Sn2CGe (Pmn21), N substituting for C, substituted fraction x = 1/8 by GGA-PBE → DOS near E_F (about ±0.4 eV) 0.140 states/eV per atom
ZrGeTe4 (Cmc21), sheet, 2 layers by vdW-DF2 → effective mass of electrons 0.38 mₑ
Hf2Se3S, 2D sheet by GGA-PBE → mean distance to the closest neighbouring atom 2.615 Å, thickness between the outermost atoms 3.190 Å, unit-cell parameter a 3.740 Å, length of lattice vector b 6.464 Å, average distance between S and its 3 nearest neighbours 2.549 Å, average distance between Se and its 3 nearest neighbours 2.686 Å
Zr3Ta4C7 (C2/m) by rev-vdW-DF2 → DOS near E_F (about ±0.4 eV) 0.285 states/eV per atom
GeS2 (P42/nmc), 2D sheet, 1L nanosheet by MACE-MPA-0 (machine-learned potential) (remark: doubtful: it includes the strain energy of another functional's geometry) → ΔH_f -0.26 eV/atom
TiSiC2 (P3m1), (11-20) surface, 9.7 Å film by GGA-PBEsol → surface energy per unit area 2.05 J/m^2
Ti3CN2 (Immm), (001) facet, 18.2 Å thick film by GGA-PBE → DOS near E_F (about ±0.2 eV) 0.381 states/eV per atom
NaCu2 (Fd-3m), neutral Cu monovacancy, 48-atom simulation cell by GGA-PBEsol → DOS near E_F (about ±0.4 eV) 0.272 states/eV per atom
CrGeTe2 (P-3m1), (10-10) facet, 3.6 Å thick film by PET-OMat-S (machine-learned potential) → surface energy per unit area 0.38 J/m^2
Ba2TiSnO6 (P4/mmm) by LDA+U → cell volume per atom 13.2 A^3/atom
hexagonal close-packed Mg, (0001) facet, 20.6 Å thick film by PET-MAD-S 1.6 (machine-learned potential) → surface energy per unit area 0.64 J/m^2 [experimental value: Mg (P63/mmc): mean surface energy 0.79 J/m²]
chalcopyrite AgGaS2 (I-42d), (110) surface, 8.2 Å film by rev-vdW-DF2 → ionisation energy 6.15 eV
B1 LiCl, (110) facet, 14.6 Å thick film by HSE06@PBE → ionisation energy 7.79 eV
Co2Ni2Al3In (I4mm) by r²SCAN (remark: doubtful: it includes the strain energy of another functional's geometry) → mixing enthalpy with respect to P4/mmm CoNiIn2 and P4/mmm CoNiAl2 62.74 meV/atom
tetragonal SrWO4, (001) facet, 11.8 Å thick film by GGA-PBEsol → electron affinity 2.85 eV
RuCoAl2 (Fm-3m) by GGA-PBEsol → cell volume per atom 12.3 A^3/atom